{"compound": "SrRhSn", "space_group": "P4/nmm", "method": "MACE-MPA-0 (machine-learned potential)", "ΔH_f [eV per atom]": -0.6}
{"compound": "SrMoSe4", "space_group": "I41/a", "method": "HSE06", "calculated E_g^dir [eV]": 1.044}
{"compound": "YAuOS", "space_group": "Cmme", "method": "TASK", "effective mass of electrons [mₑ]": 1.28}
{"compound": "BeZnS2", "space_group": "P3m1", "method": "PBEsol", "average volume per atom [Å3/atom]": 17}
{"compound": "TiZn2Sb", "space_group": "P4/mmm", "method": "r²SCAN", "average DOS within approximately ±0.2 eV of the Fermi level [states/eV per atom]": 0.622, "directionally averaged bare plasma frequency [eV]": 5.784, "unscreened plasma energy in the basal plane [eV]": 5.908, "c-axis unscreened plasma energy [eV]": 5.529, "direction-averaged resistivity scaling figure of merit (ρ_0λ) [10⁻¹⁶ Ω m²]": 9.940, "bulk resistivity × MFP, basal plane [10⁻¹⁶ Ω m²]": 9.649}
{"compound": "ordered KCl0.5Br0.5", "space_group": "P4/mmm", "method": "PBEsol", "average volume per atom [Å3/atom]": 33}
{"compound": "Ca2Ga3Si", "space_group": "Cm", "method": "HSE06", "average DOS within approximately ±0.2 eV of the Fermi level [states/eV per atom]": 0.308}
{"compound": "ZnAl3", "space_group": "Cmmm", "method": "HSE06", "average DOS within approximately ±0.2 eV of the Fermi level [states/eV per atom]": 0.306, "average band velocity magnitude at E_F [10⁵ m/s]": 12.53}
{"compound": "Cs2Na2TiTe4", "space_group": "C222", "method": "HSE06", "calculated energy band gap [eV]": 2.2}
{"compound": "Ta4CN", "space_group": "P-3m1", "method": "PBEsol", "wavenumber of the lowest-lying optical phonon at the Brillouin zone centre (negative if imaginary) [1/cm]": 70.77, "ρ_ph(300 K) in the ab plane [μΩ cm]": 18.50, "phonon contribution to the c-axis resistivity at 300 K [μΩ cm]": 13.61, "e-ph coupling constant": 0.437, "electronic mean free path ℓ at 300 K [nm]": 7.438}
{"compound": "Ba3SrZn2S6", "space_group": "Cm", "method": "PBEsol", "calculated E_g^dir [eV]": 2.016}
{"compound": "Ta2Ti3C2N3", "space_group": "P-6m2", "method": "r2SCAN+D3(BJ)", "calculated energy band gap [eV]": 0.0}
{"compound": "strontium carbonate", "space_group": "R3m", "method": "revTPSS", "ΔH_f [eV per atom]": -2.3, "experimental value": "SrCO3 (strontianite, Pnma): formation enthalpy -1218 kJ/mol, or -2.525 eV/atom (298 K)"}
{"compound": "Na2AlInH8", "space_group": "Amm2", "method": "r²SCAN", "static dielectric constant": 7}
{"compound": "molybdenum triboride", "space_group": "C2/m", "method": "PBEsol", "average DOS within approximately ±0.2 eV of the Fermi level [states/eV per atom]": 0.309, "G_H [GPa]": 184.5, "Young's modulus E in the Hill approximation [GPa]": 454.4, "polycrystalline Poisson's ratio ν (Hill average)": 0.231, "polycrystalline P-wave velocity [km/s]": 9.119, "shear sound speed (polycrystalline) [km/s]": 5.391}
{"compound": "Ca2PbTe3", "space_group": "Immm", "method": "PBEsol", "average volume per atom [Å3/atom]": 32}
{"compound": "Pb2Sn2SeTe3", "space_group": "R-3m", "method": "r²SCAN", "remark": "doubtful", "effective mass of electrons [mₑ]": 0.13}
{"compound": "Sn7C", "space_group": "Pm", "system": "+3.6% shear strain between [001] and [010]", "method": "PBEsol", "wavenumber of the lowest-lying optical phonon at the Brillouin zone centre (negative if imaginary) [1/cm]": 18.11}
{"compound": "ordered Hf1.5Zr0.5Al", "space_group": "P-3m1", "method": "r²SCAN", "average volume per atom [Å3/atom]": 20}
{"compound": "In5GaAs3PSb2", "space_group": "P1", "method": "r²SCAN", "maximum zone-centre vibrational frequency of the computational cell [1/cm]": 303.8, "In5GaP4Sb2–In5GaAs4Sb2 mixing energy (C222 endmembers as reference) [meV atom⁻¹]": 1.219}
{"compound": "Sc4Co", "space_group": "I4/m", "method": "HSE06", "ΔH_f [eV per atom]": -0.1}
{"compound": "Hf3ZrC2N2", "space_group": "P4/mmm", "method": "HSE06", "average DOS within approximately ±0.2 eV of the Fermi level [states/eV per atom]": 0.196}
{"compound": "SnGe6Pb", "space_group": "R3m", "method": "GAM", "average DOS within approximately ±0.2 eV of the Fermi level [states/eV per atom]": 0.209}
{"compound": "orthorhombic zirconium molybdate", "system": "uniaxial strain ε = +1% along [001]", "method": "r²SCAN", "static dielectric constant": 12}
{"compound": "In2GaTe3", "space_group": "P-3m1", "system": "+2% equibiaxial strain in (0001), other strain components zero", "method": "HSE06", "average DOS within approximately ±0.2 eV of the Fermi level [states/eV per atom]": 0.400}
{"compound": "MgZnSe2", "space_group": "P-4m2", "method": "r²SCAN", "unit-cell edge length a [angstrom]": 4.094, "c lattice constant [angstrom]": 5.827, "D_calc [g/cm^3]": 4.209, "mean NN distance [angstrom]": 2.493, "minimum first-shell coordination distance d_min of Zn [angstrom]": 2.472, "longest Zn bond length in the first coordination shell [angstrom]": 2.472}
{"compound": "Ag3CeBi2", "space_group": "P-3m1", "method": "LDA", "average volume per atom [Å3/atom]": 23}
{"compound": "Nb2MoCo", "space_group": "P4/mmm", "system": "uniaxial strain ε = +2.4% along [001]", "method": "LDA", "magnetic moment [Bohr magnetons per atom]": 0.0}
{"compound": "K2Na2TiTe4", "space_group": "C222", "system": "+2% biaxial strain in the (100) plane", "method": "r²SCAN", "remark": "without LO-TO splitting", "highest-frequency Γ mode without LO–TO splitting [1/cm]": 288}
{"compound": "gold(I) bromide", "space_group": "I41/amd", "method": "GLLB-SC", "effective mass of electrons [mₑ]": 0.81}
{"compound": "NaAg3ZrSe4", "space_group": "P-43m", "system": "(111) plane strained biaxially by +2%", "method": "r²SCAN", "unit-cell edge length a [angstrom]": 6.344, "D_calc [g/cm^3]": 4.909, "mean NN distance [angstrom]": 2.644, "minimum first-shell coordination distance d_min of Se [angstrom]": 2.561, "longest Se bond length in the first coordination shell [angstrom]": 2.943, "strain perpendicular to the (111) plane [%]": -2.670}
{"compound": "MoRuHg", "space_group": "I4mm", "method": "HSE06", "ΔH_f [eV per atom]": 0.3}